DFT results

Within PBEsol, Ni2TiIn (space group Fm-3m) is found to have an average vacancy-set energy of 0.89 eV.
Within r2SCAN, ScRuAl intermetallic (space group Cmcm, orthorhombic) is found to have an enthalpy of formation of -0.64 eV per atom.
La$_{3}$AgSiS$_{7}$ (space group P6$_{3}$, hexagonal) was studied in r2SCAN, where its D$_{calc}$ equals 4.65 g/cm^3, its energy relative to competing phases equals -32 meV atom⁻¹ and its energy of cohesion equals 5.20 eV per atom.
Within PBE0, bismuth zirconium oxide (BiZr$_{15}$O$_{32}$) (space group P1, triclinic) is found to have an enthalpy of formation of -3.43 eV per atom.
Within r²SCAN+U, Ni$_{2}$VO$_{2}$(BO$_{3}$) (space group P2$_{1}$2$_{1}$2, orthorhombic) is found to have an enthalpy of formation of -2.01 eV per atom.
A (010)-oriented surface of Nb$_{3}$B$_{3}$C (space group Cmcm, orthorhombic) was studied in r2SCAN, where its E$_{ads}$(H) from r2SCAN equals -0.85 eV.
An interstitial C atom (C$_{\mathrm{i}}$) in titanium tantalum nitride (Ti$_{4}$TaN$_{4}$) (space group I4/m, tetragonal) was studied in r2SCAN, where its interstitial carbon binding energy equals 1.57 eV, its relaxation volume of one C interstitial equals 3.2 Å³ and its C-induced change in net cell magnetic moment (one atom added) equals 0.00 μ_B.
TlScTiO4 (space group P4/nmm) was studied in r²SCAN+rVV10, where its total magnetic moment per atom equals 0.00 μB/atom.
The (10-11) surface of Y3Rh2In3 (space group P-62m) was studied in r2SCAN, where its surface energy γ equals 1.19 J/m^2.
Ti$_{3}$Zn$_{2}$In$_{2}$ intermetallic (space group Cmmm, orthorhombic) was studied in r2SCAN, where its D$_{calc}$ equals 6.89 g/cm^3, its energy relative to competing phases equals 24 meV atom⁻¹, its energy of cohesion equals 3.37 eV per atom and its density of states at the Fermi energy equals 0.47 per eV per atom.
A (112)-oriented surface of Re$_{3}$Fe intermetallic (space group I4/mmm, tetragonal) was studied in r2SCAN, where its r2SCAN E$_{ads}$(NH$_{3}$, molecular) equals -1.10 eV.
Mg3MoO6 (space group R-3) was studied in r²SCAN+rVV10, where its D$_{calc}$ equals 4.10 g/cm^3, its energy relative to competing phases equals 63 meV atom⁻¹ and its energy of cohesion equals 5.52 eV per atom.
A (131)-oriented surface of yttrium scandium nitride (Y$_{5}$ScN$_{6}$) (space group C2/m, monoclinic) was studied in r²SCAN+rVV10, where its ionisation energy equals 3.39 eV.
Within r²SCAN (on a learned potential's structures, which DFT didn't relax again where its forces were small, with any size correction from that potential's own relaxations), ZnMnGe2O6 (space group R3) (ion: O, by: vacancy, directions: 1) is found to have a V_O hopping barrier E$_{mig}$ for the easiest percolating pathway of 0.96 eV.
V$_{5}$Mo$_{4}$Al intermetallic (space group C2/m, monoclinic) was studied in r²SCAN+rVV10, where its volume per atom equals 14.2 A^3/atom.
Within r2SCAN, sodium dysprosium oxide (NaDyO$_{2}$) (space group C2/c, monoclinic) is found to have a bulk elastic modulus of 104 GPa.
Within PET-OMat, by classical dynamics, full-Heusler Co$_{2}$MnSi (element: Co, temperature: 1200, vacancies: 2) (remark: an upper limit) is found to have a log₁₀ D*(Co) (value or upper bound, 1200 K, 2% Co vacancies, uMLIP MD) of -8.43 cm²/s.
A (10$\bar{1}$)-oriented surface of double perovskite Ca$_{2}$AlNbO$_{6}$ was studied in r2SCAN, where its surface energy γ equals 1.52 J/m^2.
DyZnSn intermetallic (space group P6$_{3}$/mmc, hexagonal) was studied in r2SCAN (remark: 4f moments left out), where its total magnetic moment per atom equals 0.00 μB/atom.
A neutral O vacancy defect (Vac$_{\mathrm{O}}$) in barium hafnium oxide (Ba$_{2}$HfO$_{4}$) (space group I4/mmm, tetragonal) was studied in r²SCAN with the RPA's correction, where its RPA-corrected E$_{vac}$ (most electronegative element) equals 6.92 eV.
The (10-12) surface of CaZnSn (space group P63/mmc) was studied in r2SCAN, where its surface energy γ equals 0.74 J/m^2.
Within r2SCAN, a (110)-oriented surface of aluminum arsenide (AlAs) (remark: on (110), next to Al and As) is found to have a H$_{2}$ dissociation barrier relative to the adsorbed molecule at the r2SCAN level of 0.87 eV, an energy barrier for dissociating gaseous H$_{2}$ on the surface (r²SCAN) of 0.812 eV, an adsorption energy ΔE$_{ads}$ of H$_{2}$ dissociated into neighboring fragments, calculated with r2SCAN of -0.18 eV and an E$_{TS}$ for H$_{2}$ dissociation in r2SCAN of 0.81 eV.
AcPt$_{2}$In intermetallic (space group Pnma, orthorhombic) was studied in r2SCAN, where its enthalpy of formation equals -1.04 eV per atom.
Within r2SCAN, UNiRu$_{2}$ intermetallic (space group P4/mmm, tetragonal) is found to have an enthalpy of formation of -0.35 eV per atom.